DFT results

DFT (r2SCAN) gives Si: silicon with 1 C and 3 O added, and 1 Si removed, structure 8d5508 a ΔE vs. initial structure of -1.14 eV. PBEsol gives HfO2: monoclinic HfO2 with 3 C and 1 Ti added, and 1 Hf and 1 O removed, in charge state +2, structure 846b5d a ΔE vs. initial structure of -2.75 eV. DFT (r2SCAN) predicts that SiC: 4H-SiC with 3 N added and 1 C removed, structure 8aca80 has a ΔE vs. initial structure of -1.41 eV.